First-principles data

monoclinic Ba3Au2P4 (C2/m)
functional: DFT (PBEsol)
average Au-site bond length (3 nearest neighbors): 2.484 Å